{"formula": "Fe3Ir", "sg": "Fm-3m, No. 225", "xc": "MACE-MPA-0 (machine-learned potential)", "volume per atom [Å³/atom]": 13}
{"formula": "In2Ga3AlP4Sb2", "sg": "Cm, No. 8", "xc": "PET-MAD-S 1.6 (machine-learned potential)", "volume per atom [Å³/atom]": 25}